product complex of the gas-phase ligand exchange Al(CH3CH(CH3)O)(CH3)2 + AlCl3 → Al(CH3CH(CH3)O)(CH3)Cl + Al(CH3)Cl2, singlet state; r²SCAN-D4//ωB97X-D3(BJ) (remark: not checked against measurements); enthalpy at 298 K relative to the separated reactants -239.4 kJ/mol
amorphous TiO2 with 4.1 OH/nm², HfCl4 adsorbed on a full inhibitor layer of acetic acid (bound by AcOH + OH* → C2H3O2* + H2O; 4.1 per nm²), less one molecule per cell,, A = 1.46 nm² per cell; r²SCAN+rVV10 (remark: one patch of a glass that a learned potential made); shortest distance from the molecule's Cl to the surface's H 2.45 Å; shortest distance from the molecule's Hf to the surface's O 2.22 Å; height of the precursor's Hf above the undisturbed layer's top heavy atom 1.6 Å; net Bader charge of the adsorbed molecule -0.06 e
a free-standing (110) film of 8 cation layers cut from monoclinic (P21/c) ZrO2, with 3 × (O replaced by NH) on each face per 39 Å² cell; r²SCAN+rVV10 (remark: not checked against measurements); mean cation Bader charge in cation layer 1 (counted from the surface, mean of both faces) 2.51 e; mean cation Bader charge in cation layer 2 (counted from the surface, mean of both faces) 2.59 e; mean cation Bader charge in cation layer 3 (counted from the surface, mean of both faces) 2.65 e; mean cation Bader charge in cation layer 4 (counted from the surface, mean of both faces) 2.67 e
In-Ga-Zn oxide (amorphous, 4:1:1 metal atomic ratio), O atom (bonded to 4 In; 3.34 Å from the defect) at interstitial H (charge -1; as H on metal; nearest metals In at 1.7 Å, In at 2.1 Å, In at 3.1 Å, Ga at 3.2 Å and Ga at 3.4 Å); r²SCAN (remark: not checked against measurements; a learned potential made the glass; usually not the lowest form at this charge; without the cell's charged background, about 0.2 eV higher per unit of positive charge; with the core hole its sign may differ); initial-state O 1s binding-energy shift (relative to its element's mean in the defect-free film) 0.25 eV; initial-state O 1s binding-energy shift (relative to the same atom without the defect) -0.12 eV
bare TiN(100) surface, reaction [C4H10O3P]* + Mo(PhEt)2 → [C4H10O3P]Mo(PhEt)* + PhEt (Mo(PhEt)2 = bis(ethylbenzene)molybdenum) at a full inhibitor layer of butylphosphonic acid (bound by BuPO3H2 → PC4H10O3* + ½ H2; 5.6 per nm²), less one molecule per cell,, A = 1.78 nm² per cell; optB88-vdW//r²SCAN+rVV10 (remark: not checked against measurements; from a constrained structure, not a true saddle; its electronic state is in doubt); transition-state energy (relative to the separated reactants) 4.72 eV; activation barrier (from the adsorbed state) 5.50 eV
amorphous-phase InGaZnO4, O atom (neighbours Ga at 1.97 Å (which has 4 O), Zn at 2.03 Å (5 O), In at 2.09 Å (5 O), In at 2.33 Å (4 O); 2.39 Å from the defect) at an O vacancy (charge 0; the missing O was bonded to 1 In, 2 Ga and 1 Zn; nearest metals In at 1.6 Å, Zn at 2.0 Å, Ga at 2.3 Å, Ga at 2.5 Å and Ga at 2.8 Å); r²SCAN ΔSCF (remark: not checked against measurements; a learned potential made the glass); core-level O 1s binding-energy shift (relative to its element's mean in the defect-free film) -0.15 eV
OH-terminated a-MoO3 (4.1 OH/nm²) as a model for molybdenum native oxide, reaction [C2H5O]* + Hf(NMe2)4 → NMe2* + [C2H5O]Hf(NMe2)3 (Hf(NMe2)4 = tetrakis(dimethylamido)hafnium) at a full inhibitor layer of ethanol (bound by EtOH + OH* → C2H5O* + H2O; 3.4 per nm²), 1.46 nm² supercell, gas pressure 10 Pa; transition-state theory on rev-vdW-DF2//r²SCAN+rVV10 (remark: not checked against measurements; from a constrained structure, not a true saddle; one patch of a glass that a learned potential made; with estimated vibrations); Arrhenius activation energy of the reaction from the adsorbed state (250 °C) 0.09 eV; log10 of the rate constant of the reaction from the adsorbed state in s⁻¹ (250 °C) 12.2; log10 of the reverse rate constant in s⁻¹ (250 °C) 8.6; log10 of the reaction probability per collision (250 °C) 0.0
second intermediate in the aqueous cleavage of the Si-C bond of SiF3-CH3 (a cluster model of a low-k organosilicate) by HF2⁻, 4 further explicit waters, etchant at 1 mol/L, associative path; at this point: adduct; ωB97M-V/SMD//B3LYP-D4; Si-C Wiberg bond order (bond to the leaving group) 0.70; intrinsic atomic orbital charge on the central Si 1.90 e; intrinsic atomic orbital charge on the leaving C -0.93 e
second intermediate in the aqueous cleavage of the Si-Si bond of SiH(NH2)2-SiH3 (a cluster model of silicon-rich nitride) by HF2⁻, 3 further explicit waters, etchant at 1 mol/L, associative path; at this point: adduct; ωB97M-V/SMD//B3LYP-D4; Si-Si Wiberg bond order (bond to the leaving group) 0.79; intrinsic atomic orbital charge on the central Si 1.30 e; intrinsic atomic orbital charge on the leaving Si 0.16 e
gas-phase dissociation nHexNH2 → CH3CH2CH2CH2CH2CH2NH + H, parent molecule: hexylamine; PBE0-D3(BJ)//ωB97X-D3(BJ) (remark: not checked against measurements); bond dissociation energy at 0 K 4.07 eV
gaseous AsH2(NEt2), name: (diethylamino)arsine; binary-encounter-Bethe (BEB) theory on Hartree-Fock orbitals with an ωB97M-V threshold (remark: not checked against measurements); total electron-impact ionization cross section at 70 eV 17.5 Å²; total electron-impact ionization cross section at 100 eV 16.9 Å²; total electron-impact ionization cross section at 200 eV 13.2 Å²; total electron-impact ionization cross section at 500 eV 7.65 Å²; total electron-impact ionization cross section at 1000 eV 4.61 Å²
polar dissociation of an isolated GaBrI molecule to GaI⁺ and Br⁻ by electron impact; ωB97M-V//ωB97X-D3(BJ) (remark: not checked against measurements); thermochemical threshold energy at 0 K 7.40 eV
(101) surface of α-cristobalite SiO2 with 4.9 Q³ silanols/nm², band of the antisymmetric N-C stretch of CH3 bonded to N (mixed with the skeletal bend at Si bonded to C, two N and O; the higher in wavenumber of 2 such; one mode per cell) at the reacting site after the step O-H* + SiMe2(NMe2)2 → O-SiMe(NMe2)2* + CH4, in-plane cell area of 1.6 nm²; r²SCAN+rVV10 (remark: such values missed their lab check in r2SCAN+rVV10; the product may have lower forms); harmonic wavenumber 1206 cm-1; harmonic wavenumber with D in place of H 1200 cm-1
gaseous SiHMe(OEt), name: ethoxohydrido(methyl)silicon; r²SCAN-D4//ωB97X-D3(BJ) (remark: not checked against measurements); vertical ionization energy 7.54 eV; adiabatic ionization energy 6.46 eV; vertical electron affinity 0.22 eV; adiabatic electron affinity 0.88 eV; anion vertical detachment energy 1.61 eV
a (101) superlattice of rutile TiO2 and HfO2, 2 and 1 cation planes in turn, stress-free, space group P21/c, the ideal rutile cell's axes, single domain at 0 K and fixed strain; PBEsol (remark: the same calculation in r2SCAN+rVV10 missed its lab check; the rutile cell can't hold a distortion that may lower it; undoped rutile TiO2 comes out much too soft); permittivity between fields of ±1 MV/cm (normal to the layers) 91.5; polarization induced by 1 MV/cm (normal to the layers) 8.02 μC/cm²; energy density stored at 1 MV/cm (normal to the layers) 4.02 J/cm³
gas-phase electron-impact dissociative ionization e + RhClBr2 → RhClBr⁺ + Br + 2e; CCSD(T)//ωB97X-D3(BJ) (remark: not checked against measurements; a ground state's spin is unsure); thermochemical threshold energy at 0 K 11.55 eV
dissociative ionization of gaseous RuCl3(OH) into RuCl2(OH) + Cl⁺ + 2 e⁻ by electron impact; CCSD(T)//ωB97X-D3(BJ) (remark: not checked against measurements; some of this molecule's thresholds have a large triples correction; a ground state's spin is unsure); thermochemical threshold energy at 0 K 15.44 eV
second reaction intermediate for Si–N bond cleavage by HF in the silicon nitride cluster model SiF3-NH2 in aqueous solution, 3 further explicit waters, etchant at 1 mol/L, associative path; at this point: adduct; B3LYP-D4/C-PCM; Si-N distance (bond to the leaving group) 1.898 Å
Σ37 (610)[001] symmetric tilt grain boundary in diamond-cubic Si; r²SCAN (remark: not checked against measurements); work of separation 2.38 J/m²
pair of neutral Ar and Te atoms in vacuum, lowest state found, V(r)/(Z_1Z_2e²/4πε_0r); scalar-relativistic r²SCAN (remark: not checked against measurements); screening function (2 Å apart) 0.000571; screening function (2.2 Å apart) 0.000352; screening function (2.4 Å apart) 0.000267; screening function (2.6 Å apart) 0.000172; screening function (2.8 Å apart) 9.38e-05; screening function (3 Å apart) 4.82e-05
amorphous In-Zn oxide (In:Zn = 5:1), O atom (bonded to 4 In; 3.99 Å from the defect) at interstitial H (charge -1; as H on metal; nearest metals Zn at 1.6 Å, In at 1.9 Å, In at 2.9 Å, Zn at 3.1 Å and In at 3.5 Å); HSE06 on r²SCAN geometries (remark: such values missed their lab check; a learned potential made the glass; usually not the lowest form at this charge); quadrupole coupling C_Q of ¹⁷O -1.59 MHz
gas-phase protolysis Ru(EtCp)(dmpd) + N2H4 → Ru(NH2NH)(EtCp) + Hdmpd, Hdmpd: 2,4-dimethyl-1,3-pentadiene, dmpd: 2,4-dimethylpentadienyl; transition-state theory with Eckart tunneling on ωB97M-V//ωB97X-D3(BJ) (remark: this method missed its lab check on rates); log10 of the rate constant in cm³ molecule⁻¹ s⁻¹ (100 °C, high-pressure limit) -28.2; log10 of the rate constant in cm³ molecule⁻¹ s⁻¹ (200 °C, high-pressure limit) -25.3; log10 of the rate constant in cm³ molecule⁻¹ s⁻¹ (300 °C, high-pressure limit) -23.5; log10 of the rate constant in cm³ molecule⁻¹ s⁻¹ (400 °C, high-pressure limit) -22.2
gaseous InH3(py)⁻, doublet, anion of: trihydrido(pyridine)indium; ωB97X-D3(BJ); Hirshfeld charge on the In atom 0.24 e; Hirshfeld charge on each lone H on the central In -0.22 e; Hirshfeld charge on the pyridine ligand -0.59 e; Hirshfeld spin population on the In atom 0.01; Hirshfeld spin population on each lone H on the central In 0; Hirshfeld spin population on the pyridine ligand 0.98
bare ruthenium(0001), reaction MoCl5 → MoCl4* + Cl* at a full inhibitor layer of acetylacetone (enol) (bound by Hacac → C5H7O2* + ½ H2; 2.5 per nm²), 1.57 nm² supercell, gas pressure 10 Pa; transition-state theory on rev-vdW-DF2//r²SCAN+rVV10 (remark: not checked against measurements; from a constrained structure, not a true saddle; its electronic state is in doubt; the adsorbed precursor is ionized, so this holds only at about one per cell; the inhibitors move aside, over an unknown barrier; the rate leaves out the wait in a deeper state, so may be far too fast; the top may be a constrained point on the way into the layer; with estimated vibrations); log10 of the net rate per site in s⁻¹, ignoring competing reactions (250 °C) 4.1; log10 of the net rate per site in s⁻¹, ignoring competing reactions (400 °C) 3.9; log10 of the net rate per site in s⁻¹, ignoring competing reactions (550 °C) 3.4
the reaction Mo((CH3)3CN)(N(CH3)2)2* → Mo(N(CH3)2)2* + (CH3)3CN* on Si-terminated Mo3Si(110); RPBE//rev-vdW-DF2; activation barrier from the adsorbed reactant 1.34 eV
interstitial H near the interface of HfO2/SiO2 on Si(110), 5.2 Å into the amorphous HfO2 from interface 3, the second interface of SiO2 with HfO2, bonded to 1 O at charge +1, bonded to 2 Hf at charge -1, Fermi level at the VBM of Si, against H2 molecules; HISS (remark: one site in one model; not checked against measurements); formation energy (charge +1) -0.64 eV
the aqueous cleavage of the Ti-N bond of Ti(NH2)3-NHTi(NH2)3 (a cluster model of a nitrogen-rich nitride of Ti) by HF, 3 further explicit waters, etchant at 1 mol/L, a path on which the metal first binds the new group; LC-ωPBE-D3(BJ)/SMD//B3LYP-D4 (remark: this method missed its lab check; the metal has fewer neighbors than in many solids, so may react far more easily than its film; the metal may hold too few waters; ωB97M-V's barriers on metals are below measured ones; forms with a further bridge, which can be much lower, were left out); Gibbs energy barrier at 25 °C (largest rise from the reactants or any minimum reached first, even off the path) 49.4 kJ/mol; log10 of the Eyring rate per bond in s⁻¹ (25 °C, 1 mol/L of etchant) 4.1
bilayer of WSSe (S-W-Se from the bottom) on MoSSe (S-Mo-Se from the bottom) in AbA CaC stacking, bottom-up stacking notation, uppercase anions, strained into a commensurate 1×1 cell; LDA (remark: not checked against measurements); energy relative to AbA BcB stacking 8.39 meV per unit cell; interlayer spacing between the facing atomic planes 3.024 Å; electrostatic potential step (vacuum above minus below) 1425.0 mV; interlayer shear mode of rigid layers 18.5 cm-1; interlayer breathing mode of rigid layers 30.0 cm-1
SiCl2 adspecies on the Si termination of Mo5Si3(110); detailed balance with unit sticking on r²SCAN+rVV10//rev-vdW-DF2 (remark: the same calculation in rev-vdW-DF2 missed its lab check on binding energies); log10 of the desorption rate constant in s⁻¹ (200 °C) -12.9; log10 of the desorption rate constant in s⁻¹ (300 °C) -7.8; log10 of the desorption rate constant in s⁻¹ (400 °C) -4.2
gaseous SiBr3CH3; ωB97X-D3(BJ); dipole moment 1.94 D
Ta (space group P42/mnm), Co diffusing interstitially; optB86b-vdW on r²SCAN geometries (remark: not checked against measurements; activation energies built on it missed their lab check); migration barrier (in all three dimensions) 1.13 eV
In2O3 (cubic, Ia-3) with a substitutional Hf content of 9.5×10²⁰/cm³ (3.12% of In lattice sites), ordered array of neutral impurities, 6 nearest-neighbor O, pure host's r2SCAN lattice, local symmetry 2, spin-orbit coupling neglected; LAK on r²SCAN geometries (remark: not checked against measurements; another form is close in energy, and other methods may prefer it); number of free electrons per dopant 1